formula; system; functional; remark; carbon 1s ionisation energy referred to the adsorbate-free surface's vacuum level after calibration against a single measured line [eV]
OH-terminated α-quartz SiO2(0001) with 9.7 OH nm⁻² as geminal silanols; "C atom (in a molecule with no bond to the surface; bonded to 3 H and N; one of 2 alike) of intact adsorbed HNMe2, 0.70 nm⁻² coverage"; r2SCAN ΔSCF on r2SCAN+rVV10 geometries; its lab check passed, but had no case like this; 292.35